{"formula": "AlInO3", "sg": "R3c, rhombohedral", "xc": "MACE-MPA-0 (machine-learned potential)", "V/N [Å³ per atom]": 11}
{"formula": "MnFeNi4Pd2", "sg": "P-4m2, tetragonal", "xc": "RPBE", "density of states N(E) averaged over approximately E_F ± 0.2 eV [states/eV per atom]": 0.694, "spin polarisation near the Fermi level [%]": -47.80, "maximum spin magnetic moment on a single atom [μB]": 3.640}
{"formula": "RuNiSi2", "sg": "P21, monoclinic", "case": "-1.2% biaxial strain in the (001) plane", "xc": "PET-OMat-S+D3(BJ) (machine-learned potential)", "V/N [Å³ per atom]": 12}
{"formula": "VSnSe4", "case": "sheet", "xc": "DFT (PBEsol)", "remark": "doubtful", "spin polarisation near the Fermi level [%]": 17.10}